Compound & Symmetry & Case & Theory & Result \\
\hline
trigonal Co₇Ag₅Cu₂ & P3m1, #156 & - & BEEF-vdW & density of states within about 0.4 eV of the Fermi level 0.736 states/eV per atom; spin polarisation near the Fermi level -60.35 %; largest spin moment on one atom 1.758 μB \\
tetragonal dichromium boride & - & copper-on-chromium substitution, 1 in 16 & PBEsol & density of states within about 0.4 eV of the Fermi level 0.785 states/eV per atom \\
rhombohedral In₃Te₄ & R3̄m, #166 & iridium-on-indium substitution (site 2 of 2), 1 in 12 & rev-vdW-DF2 & density of states within about 0.4 eV of the Fermi level 0.260 states/eV per atom \\
rhombohedral ZrWTi₃C₅ & R3m, #160 & - & r2SCAN+rVV10 & density of states within about 0.4 eV of the Fermi level 0.242 states/eV per atom \\